We ran PBEsol ΔSCF on r2SCAN+rVV10 geometries on a C atom (in C2H3O2; bonded to 3 H and C) of reacted acetic acid (split into C2H3O2 (on Al) and H (on N)) on bare AlN(10-10) (coverage 1.08 per nm²) (remark: not checked against measurements; other products may be lower) and found that its BE(C 1s) − BE(C 1s, C bonded to 3 H and C in AcOH gas) is -0.73 eV.